Computed values

r2SCAN meta-GGA run on Li1 O4 Ti3 (space group #162) (remark: the magnetic order is undecided) finished: maximum magnetic moment on an individual atom = 0.38 Bohr magnetons, saturation magnetisation μ_0M_s = 0.28 T, magnitude of the spin polarisation P at the Fermi energy = 100 %, energy change from FM to the most stable non-FM ordering = 0.0 meV per magnetic atom
HSE06 hybrid DFT run on Se4 Sn1 Sr2 (space group #40) finished: calculated band gap = 2.9 eV
r2SCAN meta-GGA run on D03 Ta3W finished: volume per atom = 17 A^3/atom
r2SCAN meta-GGA run on PbCeGe2O8 (space group I-4) finished: ΔE_f = -2.0 eV/atom
r2SCAN+U run on Sr16Cr7W8SbO48 (space group P1) finished: ρ_calc = 6.93 g/cm³, decomposition energy (negative if stable) = 57 meV per atom
r2SCAN meta-GGA run on WAl3 (space group C2/m) finished: volume per atom = 15 A^3/atom
HSE06 hybrid DFT run on Mo1 O5 Po1 (space group #2) finished: calculated band gap = 3.7 eV
r2SCAN meta-GGA run on Pd6 Si1 Zn2 (space group #189) finished: K_0 = 163 GPa